Computed values

Q: What does AM05 give for Sr₂CaAg₆ in P6/mmm (remark: doubtful: it includes the strain energy of another functional's geometry)?
A: The formation energy is -0.22 eV per atom.

Q: What does PET-MAD-S 1.6+D3(BJ) (machine-learned potential) give for a two-dimensional (2D) nanosheet of WMoS₃Te in Cm (1 layer)?
A: The formation energy is -0.72 eV per atom.

When CdGeP2 (I-42d) is measured, the formation enthalpy is -97.2 kJ/mol.
Task: estimate the PET-MAD-S 1.6+D3(BJ) (machine-learned potential) result for chalcopyrite CdGeP2 in I-42d.
Answer: formation energy -0.16 eV per atom

Q: What does vdW-DF2 give for Ta2Ni3Rh in Amm2?
A: The formation energy is -0.35 eV per atom.

Task: estimate the r2SCAN+D3(BJ) result for a sheet of Hf2Ta2S3Se5 in Pm (1 layer).
Answer: formation energy -1.24 eV per atom

Task: estimate the r2SCAN+D3(BJ) result for tetragonal antiperovskite Li₂HOCl.
Answer: formation energy -1.86 eV per atom

Q: What does GGA-PBEsol give for HfZrNb₂Sn₂ in I4mm?
A: The formation energy is -0.41 eV per atom.

Q: What does rVV10 give for Nb₂Mo₃Se₁₀ in Cm?
A: The formation energy is -0.68 eV per atom.

Q: What does GGA-PBEsol give for MgSc₂Co in P4/mmm?
A: The formation energy is -0.23 eV per atom.

Q: What does r²SCAN give for Fe5Ga in Cmmm?
A: The formation energy is -0.07 eV per atom.

Q: What does BEEF-vdW give for CoVO₄ in C2/m (remark: doubtful: it includes the strain energy of another functional's geometry)?
A: The formation energy is -1.73 eV per atom.

Task: estimate the HSE result for Ti4InGeN2 in P-6m2 (remark: doubtful: it includes the strain energy of another functional's geometry).
Answer: formation energy -1.21 eV per atom

Task: estimate the LDA result for La₃ZnIn₂ in P3̄m1 (remark: doubtful: it includes the strain energy of another functional's geometry).
Answer: formation energy -0.42 eV per atom

Q: What does GGA-PBEsol give for Sr₆AsP₃ in Cm?
A: The formation energy is -1.06 eV per atom.

Task: estimate the r²SCAN result for Hg₄SeS₃ in Cm.
Answer: formation energy -0.23 eV per atom

Experiment gives Ni3B (orthorhombic, Pnma) a formation enthalpy of -88.9 kJ/mol (298 K).
Q: What does GGA-PBEsol give for Ni₃B in I4̄2m?
A: The formation energy is -0.26 eV per atom.

Task: estimate the r²SCAN result for HgZn₂Te₃ in P3m1.
Answer: formation energy -0.42 eV per atom

Task: estimate the RPA@r2SCAN result for Al₄B₂N₂AsP₃ in P1.
Answer: formation energy -0.66 eV per atom

Task: estimate the rVV10 result for Hf3S2SeTe3 in P31m.
Answer: formation energy -1.15 eV per atom

Q: What does r²SCAN give for SrMg₂Au in Cmcm?
A: The formation energy is -0.51 eV per atom.

Q: What does MS1 give for CsVS₂ in C2/c (remark: doubtful: it includes the strain energy of another functional's geometry)?
A: The formation energy is -1.25 eV per atom.

Q: What does MACE-MPA-0 (machine-learned potential) give for HfZr₂TiN₄ in P6̄m2?
A: The formation energy is -1.69 eV per atom.

Task: estimate the vdW-DF-cx result for CuSbSF₂ in Cmcm (remark: doubtful: it relaxed to a cell whose proportions differ from the given one's by over 8%).
Answer: formation energy -1.30 eV per atom

Task: estimate the vdW-DF-cx result for In₅CP₂N₂ in C2/m (remark: doubtful: it includes the strain energy of another functional's geometry).
Answer: formation energy 0.43 eV per atom

Task: estimate the TPSS result for Cs₂InCrI₃Cl₃ in Fmm2 (remark: doubtful: it includes the strain energy of another functional's geometry).
Answer: formation energy -1.23 eV per atom

Task: estimate the r²SCAN result for SnGeSc₄Te₈ in C222.
Answer: formation energy -0.97 eV per atom

Task: estimate the GGA-PBEsol result for Sr₄Pd₈In₃Ga in Fmm2.
Answer: formation energy -0.63 eV per atom

Q: What does HSE06+D3(BJ) give for ZrSn₃S₈ in P2/m (remark: doubtful: it includes the strain energy of another functional's geometry)?
A: The formation energy is -0.86 eV per atom.

Task: estimate the GGA-PBEsol result for Ti₂NbAl₃ in P3̄m1.
Answer: formation energy -0.27 eV per atom

Q: What does GGA-PBEsol give for Pb₅HgTe₆ in C2/m?
A: The formation energy is -0.29 eV per atom.

Task: estimate the r²SCAN result for CaZrAs₂O₈ in C2/m.
Answer: formation energy -2.38 eV per atom

Task: estimate the r²SCAN result for La₃AuS₆ in P1̄.
Answer: formation energy -1.88 eV per atom